Computed values

Task: estimate the r2SCAN+rVV10 result for an O atom (in Cl2OV; bonded to V) of the adsorbed product of the step Si-H* + VOCl3 → Si-VOCl2* + HCl on Si(100)-(2×1), with one H on each dimer atom (coverage 0.85 per nm²) (remark: the product may have lower forms).
Answer: bond distance R(O–V) 1.57 angstrom and height z (z = 0 at the top heavy atom of the adsorbate-free surface) 1.5 angstrom